Calculated properties

Formula & Space group & Case & Functional & Remark & E(α = 1 μm⁻¹) with SOC [eV] \\
\hline
HgU2O7 & C2/m & gap: HSE06, wavelength: 589, thickness: 500 & PBE with spin-orbit coupling, by independent particles and with the shift to HSE06's gap, where absorption reaches 1 per μm & by direct transitions alone, 0.34 eV above the indirect gap & 3.15 \\